orthorhombic HgGeSe2 (Pmn21, orthorhombic), (001) in-plane biaxial strain of +1.2%; HSE06 (remark: doubtful); theoretical Eg: 1.04 eV
Al3P2As (P3m1), +3.38% shear strain between [11-20] and [1-100]; LDA; theoretical Eg: 1.05 eV